At the MS-PBEl level, rhombohedral Au₂AgSn₄ in R3̄m, rhombohedral shows a density of states within about 0.2 eV of the Fermi level of 0.393 states/eV per atom.
At the DFT-PBEsol level, hexagonal VMoN₂ in P6̄m2, hexagonal shows a density of states within about 0.2 eV of the Fermi level of 0.457 states/eV per atom, a mean Fermi velocity of 4.361 10⁵ m/s, a shear modulus (Hill average) of 243.3 GPa, a Young's modulus (Hill average) of 598.2 GPa, an elastic constant C11 of 685.4 GPa and an elastic constant C12 of 179.5 GPa.
According to DFT-HSE06, orthorhombic HfZr₂CoNi₂Al₃ in Amm2, orthorhombic (-2% biaxial strain in the (001) plane) has a density of states within about 0.2 eV of the Fermi level of 0.429 states/eV per atom, an energy relative to the unstrained cell of 7.777 meV/atom and a mean in-plane stress, positive in tension of -4.880 GPa.
At the DFT (LDA) level, tetragonal Sc₂TiAs₃ in I4/mmm, tetragonal shows a density of states within about 0.2 eV of the Fermi level of 0.442 states/eV per atom.
At the r2SCAN+SOC level, tetragonal SrAuBi in P4/nmm, tetragonal shows a density of states within about 0.2 eV of the Fermi level of 0.170 states/eV per atom.
According to PBEsol+SOC, tetragonal HfRu₄Zn₂Ge in P4/mmm, tetragonal has a density of states within about 0.2 eV of the Fermi level of 0.993 states/eV per atom.
At the DFT-PBEsol level, cubic TaMoW₂ in Fm3̄m, cubic shows a density of states within about 0.2 eV of the Fermi level of 0.407 states/eV per atom, a shear modulus (Hill average) of 125.6 GPa, a Young's modulus (Hill average) of 328.7 GPa, an elastic constant C11 of 483.1 GPa, an elastic constant C12 of 187.6 GPa and an elastic constant C44 of 112.7 GPa.
According to WC, rhombohedral BaHfP₂ in R3̄m, rhombohedral has a density of states within about 0.2 eV of the Fermi level of 0.188 states/eV per atom and a mean Fermi velocity of 5.322 10⁵ m/s.
At the MVS level, D022 VAl₃ in I4/mmm, tetragonal (+2% biaxial strain in the (110) plane) shows a density of states within about 0.2 eV of the Fermi level of 0.240 states/eV per atom and a mean Fermi velocity of 2.215 10⁵ m/s.
According to PBEsol+D3(BJ), orthorhombic CsNaMgPb in Ama2, orthorhombic (+1.5% uniaxial strain along [001]) (remark: doubtful: the average over energy may be far from the value at the Fermi level itself, and can even change the other way) has a density of states within about 0.2 eV of the Fermi level of 0.405 states/eV per atom.
According to DFT-HSE06, orthorhombic Hf₃Si in Pmmn, orthorhombic has a density of states within about 0.2 eV of the Fermi level of 0.374 states/eV per atom.
According to DFT (LDA), Sc3IrZn2 in P4/mmm has a density of states within about 0.2 eV of the Fermi level of 0.721 states/eV per atom.
At the DFT-r2SCAN level, orthorhombic Ca₂MgAu₂ in Immm, orthorhombic shows a density of states within about 0.2 eV of the Fermi level of 0.501 states/eV per atom, a shear modulus (Hill average) of 21.09 GPa, a Young's modulus (Hill average) of 56.00 GPa, a Poisson's ratio (Hill average) of 0.327, a longitudinal speed of sound in a polycrystal of 3.479 km/s and a transverse speed of sound in a polycrystal of 1.763 km/s.
At the TASK level, orthorhombic HfNb₂Cr₂N₅ in Imm2, orthorhombic shows a density of states within about 0.2 eV of the Fermi level of 0.421 states/eV per atom, a spin polarisation near the Fermi level of 15.08 % and a largest spin moment on one atom of 3.308 μB.
According to r2SCAN+D3(BJ)-ATM+SOC, TaPt2Se3Te3 in Cm (at 2 GPa) has a density of states within about 0.2 eV of the Fermi level of 0.489 states/eV per atom.
According to DFT-r2SCAN, Ag2CuAl2 in C2/m has a density of states within about 0.2 eV of the Fermi level of 0.226 states/eV per atom.
According to DFT-r2SCAN, orthorhombic Ta₃NbN₄ in Imm2, orthorhombic has a density of states within about 0.2 eV of the Fermi level of 0.032 states/eV per atom.
According to WC, rhombohedral CuZr in R3̄m, rhombohedral has a density of states within about 0.2 eV of the Fermi level of 1.046 states/eV per atom and a mean Fermi velocity of 3.966 10⁵ m/s.
At the DFT-HSE06 level, tetragonal Zr₄TiC₄ in I4/m, tetragonal shows a density of states within about 0.2 eV of the Fermi level of 0.240 states/eV per atom.
At the DFT-HSE06 level, monoclinic Ir₃AgCu₄ in Cm, monoclinic shows a density of states within about 0.2 eV of the Fermi level of 0.734 states/eV per atom.
At the HSE12s level, Ba2TaO4 in I4/mmm (+1.6% uniaxial strain along [001], other dimensions held) shows a density of states within about 0.2 eV of the Fermi level of 0.258 states/eV per atom, an energy relative to the unstrained cell of 2.484 meV/atom and a uniaxial stress, positive in tension of 3.088 GPa.
According to HSEsol+SOC, rhombohedral Sc₄CdCu₂Zn in R3̄m, rhombohedral (+1.5% biaxial strain in the (0001) plane, other dimensions held) has a density of states within about 0.2 eV of the Fermi level of 0.569 states/eV per atom, an energy relative to the unstrained cell of 5.447 meV/atom and a mean in-plane stress, positive in tension of 3.031 GPa.
At the DFT-r2SCAN level, tetragonal Ru₃ZnSi₂ in P4/mmm, tetragonal (at 3 GPa) shows a density of states within about 0.2 eV of the Fermi level of 0.591 states/eV per atom.
At the DFT-PBEsol level, rhombohedral ScNiCr₂O₆ in R3, rhombohedral (remark: not the ground state) shows a density of states within about 0.2 eV of the Fermi level of 0.566 states/eV per atom, a spin polarisation near the Fermi level of 99.96 % and a largest spin moment on one atom of 2.514 μB.
According to TASK, NaCl-type HgTe (at 3 GPa) has a density of states within about 0.2 eV of the Fermi level of 0.524 states/eV per atom and a mean Fermi velocity of 8.440 10⁵ m/s.
According to DFT (LDA), famatinite Cu3SbS4 in I-42m (-0.8% uniaxial strain along [110]) has a density of states within about 0.2 eV of the Fermi level of 0.174 states/eV per atom.
At the DFT-PBEsol level, rhombohedral Ta₃Ru₄Zn in R3̄m, rhombohedral shows a density of states within about 0.2 eV of the Fermi level of 0.535 states/eV per atom, a shear modulus (Hill average) of 103.8 GPa, a Young's modulus (Hill average) of 275.1 GPa, an elastic constant C11 of 408.4 GPa, an elastic constant C12 of 188.7 GPa and an elastic constant C13 of 187.9 GPa.
According to AM05, tetragonal Zr₂PtPd₃Si₄ in P4̄m2, tetragonal has a density of states within about 0.2 eV of the Fermi level of 0.471 states/eV per atom.
At the v2-sregTM level, tetragonal Nb₂Co₃Al₃ in P4mm, tetragonal (+2.25% uniaxial strain along [110], other dimensions held) shows a density of states within about 0.2 eV of the Fermi level of 0.715 states/eV per atom.
According to DFT-PBEsol, RuCo5Cu2 in Immm (+1.5% shear strain between [001] and [100]) has a density of states within about 0.2 eV of the Fermi level of 1.245 states/eV per atom, a spin polarisation near the Fermi level of -43.35 %, a largest spin moment on one atom of 1.566 μB, an energy relative to the unstrained cell of 1.209 meV/atom and a shear stress of 2.314 GPa.
According to DFT-r2SCAN, orthorhombic Sb₃SeS in Cmcm, orthorhombic (remark: doubtful) has a density of states within about 0.2 eV of the Fermi level of 0.290 states/eV per atom.
According to vdW-DF-cx, tetragonal CuCo₂GaTe₄ in I4̄2m, tetragonal (remark: not the ground state; doubtful) has a density of states within about 0.2 eV of the Fermi level of 0.886 states/eV per atom.